Crystal & System & Method & Remark & C 1s core-electron binding energy (CEBE) from the adsorbate-free substrate's vacuum level on a scale anchored to one measured line [eV] \\
\hline
α-cristobalite SiO2(101) with 4.9 Si-CH3 per nm² & C atom (in C2H6N; bonded to 3 H and N; 4.6 Å above the adsorbate-free surface's top heavy atom; one of 2 alike) of reacted Sn(NMe2)4 (split into C7H21N3Sn (with CH3 from the slab, with no bond to the surface) and C2H6N (on Si)), coverage 0.61 per nm² & HSE06 ΔSCF on r2SCAN+rVV10 geometries & its lab check passed, but had no case like this; other products may be lower & 290.96 \\